| Formula | Space group | System | Functional | Calculated VBM–CBM gap [eV] |
|---|---|---|---|---|
| PtSiTa | P-62m, No. 189 | - | MGGAC | 0.00 |
| Be2Mg3Se2Te3 | R3m | +1% biaxial strain in the (0001) plane | GGA-PBEsol | 1.39 |